Formula & Case & Functional & Length of the new Al-O bond in the product [Å] & Length of the new H-O bond in the product [Å] \\
\hline
SiO$_{2}$(101) (α-cristobalite, 4.9 single silanols/nm²) & reaction O-AlMe2* + glycol → O-AlMe(OCH2CH2OH)* + CH4 (co-reactant's ligand exchange; following O-H* + AlMe3 → O-AlMe2* + CH4; the grafted Al is bonded to one O and one OH of the surface), computational cell spanning 1.63 nm^2 & r²SCAN+rVV10 & 1.74 & 1.00 \\